formula; symmetry; case; method; remark; result; measured
Al1 Mn1; Pm-3m; -; LDA; -; "DOS at E_F 1.124 states/eV per atom; mean Fermi speed 2.692 10⁵ m/s; spin polarization ratio near the Fermi energy -82.95 %; largest atomic spin magnetic moment 1.679 Bohr magnetons"; Al1 Mn1 (τ, P4/mmm): ordered moment = 1.94 μB (for Mn)
ordered Al₀.₂₅In₀.₇₅Sb; P-43m; -; r2SCANh; -; theoretical minimum vertical band gap 0.755 eV; -
rock-salt CaS; Fm-3m; -; GW (G₀W₀@PBE); -; theoretical band gap 4.29 eV; band gap = 4.41 eV
Mg1 O3 V1; Cmcm; -; r2SCAN+rVV10; -; largest atomic spin magnetic moment 1.019 Bohr magnetons; -
titanium diselenide (TiSe₂); -; ultrathin sheet; GGA-PBE; -; "electronic DOS in a window of about ±0.2 eV centered on the Fermi energy 0.274 states/eV per atom; average in-plane Young's modulus Y_2D 58.05 N/m"; -
ordered PbS₀.₅Se₀.₅; -; ultrathin sheet; GGA-PBEsol; doubtful; CBM depth below vacuum 3.17 eV; -
C3 Si3 Sn2 V2; P3m1; -; LDA; -; "electronic DOS in a window of about ±0.2 eV centered on the Fermi energy 0.792 states/eV per atom; spin polarization ratio near the Fermi energy 16.61 %; largest atomic spin magnetic moment 1.437 Bohr magnetons"; -
YSc7N8; Cmmm; -; GGA-PBEsol; -; atomic volume 11.6 Å3/atom; -
Gd1 H2 O4 Y1; Pm; -; GGA-PBEsol; -; mean bond length between the Gd site and its 7 nearest neighbours 2.355 angstrom; -
Pt1 Si4 Ta2 W1; Pm; uniaxial [010] strain of -0.75%; PET-OMAD-S (machine-learned potential); -; atomic volume 14.8 Å3/atom; -
Ca1 Cd1 Pt2; Fm-3m; -; optB88-vdW; doubtful: the cell is unstable against strain in DFT; "second-order elastic constant C11 67.74 GPa; second-order elastic constant C12 116.1 GPa; second-order elastic constant C44 53.91 GPa"; -
matlockite-type BaFI; P4/nmm; -; PBE+D3; -; electron band mass 0.48 m₀; -
ZrTa3AlC5; R3m; -; LDA; -; "cell parameter a 3.137 angstrom; c-axis lattice parameter 38.33 angstrom; ρ_calc 11.00 g/cm3; avg. NN distance r_NN 2.204 angstrom; smallest first-neighbour distance of tantalum 2.195 angstrom; d_max from Ta to its first coordination shell 2.216 angstrom"; -
Mn2Al2PbGe; P4mm; -; MS2; -; theoretical band gap 0.00 eV; -
B4 P3 Sb1; P-43m; -; GFN1-xTB (tight binding); -; atomic volume 13.1 Å3/atom; -
B2 CdAg; -; using the MgAg cell parameters; LDA; without LO-TO splitting; maximum zone-center phonon frequency (no LO-TO splitting) 157 cm⁻¹; -